Computed values

The point defect Cu_i in cubic Mg3CdTe4 (P-43m, no. 215) (an ordered alloy, with the pure elements as reservoirs) was studied in hybrid DFT (HSE06) (remark: a lower state may be missing; not checked against measurements), where its energy of defect formation with the Fermi level at the gap centre equals 0.67 eV, its ground-state defect charge for EF − EV = Eg/2 equals 1 e, its charge-state +1 formation energy (EF at the VB maximum) equals -0.70 eV and its charge-state -1 formation energy (EF at the VB maximum) equals 4.31 eV. Pd on Ga's site in zinc-blende GaP (F-43m) (with the pure elements as reservoirs) was studied in hybrid DFT (HSE06) (remark: a hybrid suits this metal reservoir poorly; not checked against measurements), where its energy of defect formation with the Fermi level at the gap centre equals 1.74 eV, its ground-state defect charge for EF − EV = Eg/2 equals -1 e, its charge-state +1 formation energy (EF at the VB maximum) equals 1.87 eV, its charge-state 0 formation energy (EF at the VB maximum) equals 2.23 eV, its charge-state -1 formation energy (EF at the VB maximum) equals 2.87 eV and its charge-state -2 formation energy (EF at the VB maximum) equals 4.35 eV. Co on Hf's site in 1T-HfS2 (P-3m1) (with the pure elements as reservoirs) was studied in hybrid DFT (HSE06) (remark: a hybrid suits this metal reservoir poorly; not checked against measurements), where its energy of defect formation with the Fermi level at the gap centre equals 4.71 eV, its ground-state defect charge for EF − EV = Eg/2 equals -2 e, its charge-state 0 formation energy (EF at the VB maximum) equals 5.47 eV, its charge-state -1 formation energy (EF at the VB maximum) equals 5.86 eV and its charge-state -2 formation energy (EF at the VB maximum) equals 6.57 eV. Within r²SCAN+rVV10 with HSE06 band edges, the point defect K_i in rhombohedral antimony telluride (with the pure elements as reservoirs) (remark: an unsure finite-size correction; a lower state may be missing; not converged with the cell's size; not checked against measurements) is found to have an energy of defect formation with the Fermi level at the gap centre of -0.46 eV and a ground-state defect charge for EF − EV = Eg/2 of 1 e. Within hybrid DFT (HSE06), interstitial Pd in Ge4SeS3 (P-1) (an ordered alloy, with the pure elements as reservoirs) (remark: a lower state may be missing; a hybrid suits this metal reservoir poorly; not checked against measurements) is found to have an energy of defect formation with the Fermi level at the gap centre of 0.19 eV, a ground-state defect charge for EF − EV = Eg/2 of 0.00 e, a charge-state +2 formation energy (EF at the VB maximum) of -0.46 eV, a charge-state +1 formation energy (EF at the VB maximum) of -0.17 eV and a charge-state 0 formation energy (EF at the VB maximum) of 0.19 eV. Within hybrid DFT (HSE06), the point defect C_Si in tetragonal zirconium silicate (I4_1/amd, no. 141) (with the pure elements as reservoirs) (remark: not checked against measurements) is found to have an energy of defect formation with the Fermi level at the gap centre of 6.16 eV, a ground-state defect charge for EF − EV = Eg/2 of 0.00 e, a charge-state +2 formation energy (EF at the VB maximum) of 4.09 eV, a charge-state +1 formation energy (EF at the VB maximum) of 4.84 eV and a charge-state 0 formation energy (EF at the VB maximum) of 6.16 eV. Interstitial Pt in Aurivillius-phase SrBi2Ta2O9 (Cmc21) (with the pure elements as reservoirs) was studied in r²SCAN with HSE06 band edges (remark: a lower state may be missing; not checked against measurements), where its energy of defect formation with the Fermi level at the gap centre equals 1.63 eV and its ground-state defect charge for EF − EV = Eg/2 equals 2 e. I on Se's site in 2H-MoSe2 (P63/mmc) (with the pure elements as reservoirs) was studied in rev-vdW-DF2 with HSE06 band edges (remark: not checked against measurements), where its energy of defect formation with the Fermi level at the gap centre equals 1.56 eV and its ground-state defect charge for EF − EV = Eg/2 equals 1 e. The point defect Re_W in monoclinic tungsten trioxide (P2_1/c, no. 14) (with the pure elements as reservoirs) was studied in rev-vdW-DF2 with HSE06 band edges (remark: not checked against measurements), where its energy of defect formation with the Fermi level at the gap centre equals 1.53 eV and its ground-state defect charge for EF − EV = Eg/2 equals 1 e. The point defect Au_i in cadmium telluride (with the pure elements as reservoirs) was studied in rev-vdW-DF2 with HSE06 band edges (remark: a lower state may be missing; not checked against measurements), where its energy of defect formation with the Fermi level at the gap centre equals 1.08 eV and its ground-state defect charge for EF − EV = Eg/2 equals 1 e. The point defect Co_i in indium antimonide (with the pure elements as reservoirs) was studied in rev-vdW-DF2 with HSE06 band edges (remark: an unsure finite-size correction; a lower state may be missing; not checked against measurements), where its energy of defect formation with the Fermi level at the gap centre equals 2.04 eV and its ground-state defect charge for EF − EV = Eg/2 equals 1 e. The point defect Co_i in rhombohedral PZT 50/50 (R3m, no. 160) (with the pure elements as reservoirs) was studied in rev-vdW-DF2 with HSE06 band edges (remark: a lower state may be missing; not checked against measurements), where its energy of defect formation with the Fermi level at the gap centre equals 1.52 eV and its ground-state defect charge for EF − EV = Eg/2 equals 2 e. The point defect Na_i in zinc-blende ZnS (with the pure elements as reservoirs) was studied in hybrid DFT (HSE06) (remark: a lower state may be missing; not checked against measurements), where its energy of defect formation with the Fermi level at the gap centre equals 0.52 eV, its ground-state defect charge for EF − EV = Eg/2 equals 1 e and its charge-state +1 formation energy (EF at the VB maximum) equals -1.17 eV. The point defect Re_Al in zinc-blende aluminum phosphide (F-43m, no. 216) (in the growth that favours it most, with chemical potentials relative to the elements of -0.13 eV for Re and -0.83 eV for Al) was studied in r²SCAN with HSE06 band edges (remark: not checked against measurements), where its energy of defect formation with the Fermi level at the gap centre equals 2.72 eV. The point defect Al_i in rock-salt lead sulfide (with the pure elements as reservoirs) was studied in rev-vdW-DF2 with HSE06 band edges (remark: a lower state may be missing; not checked against measurements), where its energy of defect formation with the Fermi level at the gap centre equals 0.16 eV and its ground-state defect charge for EF − EV = Eg/2 equals 3 e. Within hybrid DFT (HSE06), the point defect As_i in antimonselite (antimony selenide) (with the pure elements as reservoirs) (remark: a lower state may be missing; not checked against measurements) is found to have an energy of defect formation with the Fermi level at the gap centre of 1.38 eV, a ground-state defect charge for EF − EV = Eg/2 of 3 e, a charge-state +3 formation energy (EF at the VB maximum) of -0.78 eV, a charge-state +1 formation energy (EF at the VB maximum) of 0.67 eV, a charge-state -1 formation energy (EF at the VB maximum) of 2.45 eV and a charge-state -3 formation energy (EF at the VB maximum) of 5.09 eV. Interstitial Ni in cristobalite-like GeSe2 (I-42d) (with the pure elements as reservoirs) was studied in hybrid DFT (HSE06) (remark: a lower state may be missing; a hybrid suits this metal reservoir poorly; not checked against measurements), where its energy of defect formation with the Fermi level at the gap centre equals -0.23 eV, its ground-state defect charge for EF − EV = Eg/2 equals 1 e, its charge-state +2 formation energy (EF at the VB maximum) equals -1.67 eV, its charge-state +1 formation energy (EF at the VB maximum) equals -1.45 eV and its charge-state -1 formation energy (EF at the VB maximum) equals 2.49 eV. Within rev-vdW-DF2 with HSE06 band edges, the point defect Ni_Al in cubic Al4Sb3As (P-43m, no. 215) (an ordered alloy, with the pure elements as reservoirs) (remark: not checked against measurements) is found to have an energy of defect formation with the Fermi level at the gap centre of 1.77 eV and a ground-state defect charge for EF − EV = Eg/2 of -1 e. The point defect Al_Zn in cubic MgZn3Se4 (P-43m, no. 215) (an ordered alloy, with the pure elements as reservoirs) was studied in hybrid DFT (HSE06) (remark: not checked against measurements), where its energy of defect formation with the Fermi level at the gap centre equals -0.45 eV, its ground-state defect charge for EF − EV = Eg/2 equals 1 e and its charge-state +1 formation energy (EF at the VB maximum) equals -1.76 eV. Within r²SCAN+rVV10 with HSE06 band edges, the point defect Na_Ga in tetragonal GaAlSb2 (P-4m2, no. 115) (an ordered alloy, with the pure elements as reservoirs) (remark: not checked against measurements) is found to have an energy of defect formation with the Fermi level at the gap centre of 1.57 eV and a ground-state defect charge for EF − EV = Eg/2 of -2 e. The point defect C_P in tetragonal InAlP2 (P-4m2, no. 115) (with the pure elements as reservoirs) was studied in r²SCAN with HSE06 band edges (remark: not checked against measurements), where its energy of defect formation with the Fermi level at the gap centre equals 2.46 eV and its ground-state defect charge for EF − EV = Eg/2 equals -1 e. Within hybrid DFT (HSE06), Nb on La's site in rhombohedral LaAlO3 (R-3c) (with the pure elements as reservoirs) (remark: a hybrid suits this metal reservoir poorly; not checked against measurements) is found to have an energy of defect formation with the Fermi level at the gap centre of 5.07 eV, a ground-state defect charge for EF − EV = Eg/2 of 2 e, a charge-state +2 formation energy (EF at the VB maximum) of -0.41 eV, a charge-state +1 formation energy (EF at the VB maximum) of 2.36 eV, a charge-state 0 formation energy (EF at the VB maximum) of 5.73 eV and a charge-state -1 formation energy (EF at the VB maximum) of 10.68 eV. The point defect Sb_Mg in cubic MgZn7Se8 (F-43m, no. 216) (an ordered alloy, with the pure elements as reservoirs) was studied in hybrid DFT (HSE06) (remark: not checked against measurements), where its energy of defect formation with the Fermi level at the gap centre equals 3.96 eV, its ground-state defect charge for EF − EV = Eg/2 equals 1 e, its charge-state +3 formation energy (EF at the VB maximum) equals 2.08 eV, its charge-state +2 formation energy (EF at the VB maximum) equals 2.13 eV, its charge-state +1 formation energy (EF at the VB maximum) equals 2.71 eV and its charge-state 0 formation energy (EF at the VB maximum) equals 4.73 eV. Ni on Ge's site in alpha-quartz GeO2 (P3121) (with the pure elements as reservoirs) was studied in r²SCAN with HSE06 band edges (remark: not checked against measurements), where its energy of defect formation with the Fermi level at the gap centre equals 4.71 eV and its ground-state defect charge for EF − EV = Eg/2 equals -1 e. Within hybrid DFT (HSE06), interstitial N in cubic La2O3 (Ia-3) (with the pure elements as reservoirs) (remark: a lower state may be missing; not checked against measurements) is found to have an energy of defect formation with the Fermi level at the gap centre of 3.32 eV, a ground-state defect charge for EF − EV = Eg/2 of 0.00 e, a charge-state +3 formation energy (EF at the VB maximum) of -1.79 eV, a charge-state +2 formation energy (EF at the VB maximum) of -0.78 eV, a charge-state 0 formation energy (EF at the VB maximum) of 3.32 eV and a charge-state -1 formation energy (EF at the VB maximum) of 5.98 eV. Within rev-vdW-DF2 with HSE06 band edges, the point defect Fe_Pb in orthorhombic perovskite lead zirconate (Pbam, no. 55) (on the 4g site with 4 O neighbours at a mean 2.50 Å, with the pure elements as reservoirs) (remark: not checked against measurements) is found to have an energy of defect formation with the Fermi level at the gap centre of 1.49 eV and a ground-state defect charge for EF − EV = Eg/2 of 1 e. Interstitial H in rhombohedral Bi2Se3 (R-3m) (with the pure elements as reservoirs) was studied in hybrid DFT (HSE06) (remark: a lower state may be missing; not checked against measurements), where its energy of defect formation with the Fermi level at the gap centre equals 0.34 eV, its ground-state defect charge for EF − EV = Eg/2 equals 1 e and its charge-state +1 formation energy (EF at the VB maximum) equals -0.08 eV. Within hybrid DFT (HSE06), the point defect Nb_Al in monoclinic YAl3N4 (Cm, no. 8) (an ordered alloy, on the 2a site with 4 N neighbours at a mean 1.95 Å, with the pure elements as reservoirs) (remark: a hybrid suits this metal reservoir poorly; not checked against measurements) is found to have an energy of defect formation with the Fermi level at the gap centre of 0.57 eV, a ground-state defect charge for EF − EV = Eg/2 of 2 e, a charge-state +2 formation energy (EF at the VB maximum) of -3.16 eV, a charge-state +1 formation energy (EF at the VB maximum) of -0.73 eV and a charge-state 0 formation energy (EF at the VB maximum) of 2.14 eV. The point defect I_C in cubic diamond (carbon) (with the pure elements as reservoirs) was studied in rev-vdW-DF2 with HSE06 band edges (remark: not checked against measurements), where its energy of defect formation with the Fermi level at the gap centre equals 22.72 eV and its ground-state defect charge for EF − EV = Eg/2 equals 1 e. Er on Mg's site in MgZnSe2 (P-4m2) (an ordered alloy, with the pure elements as reservoirs) was studied in rev-vdW-DF2 with HSE06 band edges (remark: the guest's 4f shell is frozen; not checked against measurements), where its energy of defect formation with the Fermi level at the gap centre equals -0.56 eV and its ground-state defect charge for EF − EV = Eg/2 equals 1 e. Interstitial Mg in GaAl3P4 (P-43m) (an ordered alloy, with the pure elements as reservoirs) was studied in hybrid DFT (HSE06) (remark: a lower state may be missing; not checked against measurements), where its energy of defect formation with the Fermi level at the gap centre equals 1.26 eV, its ground-state defect charge for EF − EV = Eg/2 equals 2 e, its charge-state +2 formation energy (EF at the VB maximum) equals -1.05 eV and its charge-state 0 formation energy (EF at the VB maximum) equals 2.55 eV. Within hybrid DFT (HSE06), interstitial Cr in YAG (Y3Al5O12) (Ia-3d) (with the pure elements as reservoirs) (remark: a lower state may be missing; a hybrid suits this metal reservoir poorly; not checked against measurements) is found to have an energy of defect formation with the Fermi level at the gap centre of 2.94 eV, a ground-state defect charge for EF − EV = Eg/2 of 3 e, a charge-state +4 formation energy (EF at the VB maximum) of -7.38 eV, a charge-state +3 formation energy (EF at the VB maximum) of -6.49 eV, a charge-state +2 formation energy (EF at the VB maximum) of -3.30 eV and a charge-state +1 formation energy (EF at the VB maximum) of 1.31 eV.